First-principles data

formula, system, method, "shortest molybdenum–tungsten distance, from the molecule to the surface [Å]", "shortest oxygen–tungsten distance, from the molecule to the surface [Å]", Mo height of the precursor above the pristine layer's top heavy atom [Å], net QTAIM (Bader) charge of the adsorbed species [e]
bare W(110), "MoOCl4 adsorbed on a full inhibitor layer of acetylacetone (enol) (bound by Hacac → C5H7O2* + ½ H2; 2.7 per nm²), less one molecule per cell,, 1.48 nm² cell", r2SCAN+rVV10, 2.65, 1.84, -1.1, -2.15